Simulation summary

At the PET-OMat-S (machine-learned potential) level, monoclinic Mg$_{2}$BeHg$_{9}$S$_{6}$Te$_{6}$ in Cm shows a Voigt–Reuss–Hill shear modulus of 14.04 GPa, a polycrystalline Young's modulus (Hill) of 37.73 GPa, an ω$_{max}$(Γ) of the simulation cell of 506.6 cm^-1, an energy of mixing ΔE$_{mix}$ (reference states: BeHg$_{3}$S$_{2}$Te$_{2}$ and MgHg$_{3}$S$_{2}$Te$_{2}$, both in space group R3m) of -4.789 meV atom⁻¹, a Poisson's ratio (Voigt–Reuss–Hill average) of 0.344 and a polycrystalline longitudinal elastic wave velocity v$_{l}$ of 3.017 km s⁻¹.
According to PBEsol, Co$_{Cu}$ in tetragonal Ti$_{3}$Cu$_{2}$Al in P4/mmm (on 1 of 8 sublattice sites) has a substitution energy of -0.37 eV.
According to r2SCAN+D3(BJ), the (001) surface plane of tetragonal YNbO$_{4}$ in I4$_{1}$/a (d$_{slab}$ = 8.2 Å) has an ionisation energy of 7.57 eV.
According to HSE06, the (110) surface plane of cubic LiMgPtSb in F$\bar{4}$3m (d$_{slab}$ = 4.6 Å) has a work function φ of 3.45 eV.